We ran r2SCAN+rVV10 shifted to the HSE06 gap on C2H6SeSCl2 (P21) and found that its photon energy hν at the 1 per micron onset of direct absorption is 3.88 eV, its calculated onset–gap separation (E_onset − E_gap) is 0.08 eV, its photon energy hν at the 10 per micron onset of direct absorption is 3.92 eV, its direct optical absorption coefficient α at λ = 589 nm is 0.00 per μm and its photovoltaic efficiency limit of a 0.5 μm film from direct optical transitions is 0.1 %.